formula  symmetry  case  functional  remark  result
Cu2SnCl6  R3  -  HSE06+D3(BJ)  -  mean electron effective mass 0.56 m_e
Al2Co3V  P4/mmm  -  r2SCAN meta-GGA  -  density of states within about 0.2 eV of the Fermi level 0.568 states/eV per atom; spin polarisation near the Fermi level 77.13 %; largest spin moment on one atom 1.029 μB
TaTlBa2O6  Fm-3m  +1.6% uniaxial strain along [001]  r2SCAN meta-GGA  without LO-TO splitting  highest zone-center phonon frequency 801 cm-1
WSiC2  Pmc21  -  HSE06 hybrid DFT  -  computed band gap 0.0 eV
In3TiAl2Sb6  Pmm2  -  r2SCAN meta-GGA  doubtful: the cell isn't fully relaxed  density of states within about 0.4 eV of the Fermi level 0.205 states/eV per atom; spin polarisation near the Fermi level 89.93 %; largest spin moment on one atom 0.940 μB
ZrTiHfN3  Imm2  -  MACE-MPA-0 (machine-learned potential)  -  formation energy -1.7 eV/atom
Pd2VHfSi4  P4/mmm  -  DFT (PBEsol)  -  density of states within about 0.2 eV of the Fermi level 0.539 states/eV per atom
La2Co2PbSi  P4mm  -  MACE-MPA-0 (machine-learned potential)  without LO-TO splitting  highest zone-center phonon frequency 278 cm-1
NaSbOCl4  C2/m  -  r2SCAN+D3(BJ)  -  hole mass (harmonic mean over directions) 2.294 m_e; shear modulus (Hill average) 15.70 GPa; Young's modulus (Hill average) 39.77 GPa; Poisson's ratio (Hill average) 0.267
WIn6O12  R-3  -3% biaxial strain in the (0001) plane  PET-OMAD-S+D3(BJ) (machine-learned potential)  -  energy relative to the unstrained cell 19.51 meV/atom; mean in-plane stress, positive in tension -8.961 GPa
LuSbO4  I41/a  -  vdW-DF2  -  volume 13 Å³/atom
V3Zr3C5N  P4/mmm  -  DFT (PBEsol)  -  computed band gap 0.0 eV
ordered Zr0.5Ti1.5Ge  I4mm  -  HSE06 hybrid DFT  -  lowest optical phonon at the zone centre (negative if imaginary) 117.9 cm⁻¹
InAlLa2O6  R-3  -  MS-PBEl  doubtful: it includes the strain energy of another functional's geometry  formation energy -2.8 eV/atom
CrB3  R-3m  on the lattice of ReB3  r2SCAN meta-GGA  -  mean distance to the nearest neighbour 1.859 Å; mean distance from the Cr site to its 12 nearest neighbours 2.326 Å
NbO2F (niobium dioxyfluoride)  Cc  -  SCAN+rVV10  -  formation energy -3.1 eV/atom